Formula & Space group & Theory & Density of states within about 0.4 eV of the Fermi level [states/eV per atom] & Spin polarisation near the Fermi level [%] & Largest spin moment on one atom [μB] \\
\hline
CoAg$_2$Cu & P3m1 & MS-PBEl & 0.486 & -40.34 & 1.977 \\